First-principles data

r²SCAN predicts that ordered In0.8Ga0.2As [No. 44] has a cell length a of 4.255 Å, a lattice parameter b of 21.30 Å, a cell length c of 6.019 Å, a ρ of 5.502 g/cm3, a mean nearest-neighbour distance of 2.569 Å and a shortest As–neighbor distance in the first coordination shell of 2.462 Å. r²SCAN predicts that ordered Sn0.25Si0.75 [No. 164] (pressure: 6 GPa) has a cell length a of 3.932 Å, a cell length c of 13.10 Å, a ρ of 3.843 g/cm3, a mean nearest-neighbour distance of 2.368 Å, a shortest Sn–neighbor distance in the first coordination shell of 2.479 Å and a longest Sn–neighbour distance in the first coordination sphere of 2.546 Å.